| Crystal | Space group | System | Method | Result | experiment |
|---|---|---|---|---|---|
| niobium(IV) oxide | - | nanosheet | PBEsol | lattice constant a 2.947 Å; mean distance to the nearest neighbour 2.064 Å; height between the outermost atoms 2.338 Å | - |
| W3MoSe8 | Pmm2, No. 25 | under biaxial strain of -1.5% in the (010) plane | PBE+D3(BJ) | lattice constant a 3.228 Å; lattice constant b 12.83 Å; lattice constant c 5.592 Å; density 9.171 g/cm³; mean distance to the nearest neighbour 2.523 Å; shortest distance from Se to its first shell of neighbours 2.518 Å | - |
| MgZn3O4 | Cm, No. 8 | - | PBEsol | lattice constant a 11.79 Å; lattice constant b 3.250 Å; lattice constant c 5.601 Å; density 5.003 g/cm³; mean distance to the nearest neighbour 1.967 Å; β of the conventional cell 118.4 ° | - |
| aluminium | - | - | PBEsol | lattice constant a 4.013 Å; density 2.773 g/cm³; mean distance to the nearest neighbour 2.838 Å | a = 4.04 Å, density = 2.7 g/cm³ (cast) |
| rock-salt HfC | Fm-3m | - | PBE | lattice constant a 4.647 Å; density 12.61 g/cm³; mean distance to the nearest neighbour 2.323 Å | a = 4.641 Å, density = 12.67 g/cm³ (rock salt, theoretical density) |
| K2In2Fe2O7 | P-31m, No. 162 | - | PBE+U | lattice constant a 5.538 Å; lattice constant c 7.059 Å | - |
| Lu3ScCo2 | Fd-3m, No. 227 | - | PBE | lattice constant a 12.42 Å | - |
| titanium orthosilicate | P2, No. 3 | -3% uniaxial deformation along [001] | PBEsol | lattice constant a 5.796 Å; lattice constant b 5.370 Å; lattice constant c 8.955 Å; density 2.502 g/cm³; mean distance to the nearest neighbour 1.674 Å; shortest distance from O to its first shell of neighbours 1.625 Å | - |
| Hf2ZrMoN4 | P3m1 | +1% biaxial strain in the (0001) plane | PBEsol | lattice constant a 3.071 Å; lattice constant c 11.31 Å; density 10.79 g/cm³; mean distance to the nearest neighbour 2.243 Å; shortest distance from Mo to its first shell of neighbours 2.212 Å; longest distance from Mo to its first shell of neighbours 2.264 Å | - |
| KGaO2 | Fd-3m | at 5 GPa | r2SCAN | lattice constant a 8.197 Å; density 3.397 g/cm³; mean distance to the nearest neighbour 2.181 Å; mean distance from the K site to its 20 nearest neighbours 3.459 Å | KGaO2 (Pbca) at ambient pressure: density = 3.78 g/cm³ |
| HfZr3S8 | P4/mmm, No. 123 | under an applied pressure of 5 GPa | PBEsol | lattice constant a 4.310 Å; lattice constant c 12.19 Å; density 5.198 g/cm³; mean distance to the nearest neighbour 2.635 Å; mean distance from the S site to its 4 nearest neighbours 2.639 Å | - |
| TiTaGeSi3 | C2, No. 5 | under an applied pressure of 1.5 GPa | PBEsol | lattice constant a 4.804 Å; lattice constant b 8.292 Å; lattice constant c 4.935 Å; density 7.455 g/cm³; mean distance to the nearest neighbour 2.549 Å; shortest distance from Ta to its first shell of neighbours 2.583 Å | - |
| SnSi2Ge3 | P3m1, No. 156 | - | PBE | lattice constant a 4.087 Å; lattice constant c 20.32 Å; density 4.437 g/cm³; mean distance to the nearest neighbour 2.472 Å; shortest distance from Sn to its first shell of neighbours 2.584 Å; longest distance from Sn to its first shell of neighbours 2.682 Å | - |
| silver indium oxide | P3m1, No. 156 | under an applied pressure of 4 GPa | PBE | lattice constant a 3.489 Å; lattice constant c 6.133 Å; density 6.541 g/cm³; mean distance to the nearest neighbour 2.108 Å; mean distance from the Ag site to its 4 nearest neighbours 2.285 Å | - |
| Ta2Si3C5 | I-4m2, No. 119 | - | PBEsol | lattice constant a 3.186 Å; lattice constant c 23.36 Å; density 7.089 g/cm³; mean distance to the nearest neighbour 1.944 Å; shortest distance from Ta to its first shell of neighbours 2.062 Å; longest distance from Ta to its first shell of neighbours 2.075 Å | - |
| WHfS2Te2 | P-6m2, No. 187 | - | rev-vdW-DF2 | lattice constant a 3.522 Å; lattice constant c 13.07 Å; density 8.062 g/cm³; mean distance to the nearest neighbour 2.651 Å; shortest distance from Hf to its first shell of neighbours 2.566 Å; longest distance from Hf to its first shell of neighbours 2.566 Å | - |